Simulation summary

According to HSE06, a substitutional copper impurity at the aluminum site in α-Al$_{2}$O$_{3}$ [R$\bar{3}$c, no. 167] (1 in 16) has a substitution energy of 7.5 eV.
At the r2SCAN level, Mg2Ag2In [P4/mbm] (remark: doubtful) shows a density of states within about 0.4 eV of the Fermi level of 0.251 states/eV per atom.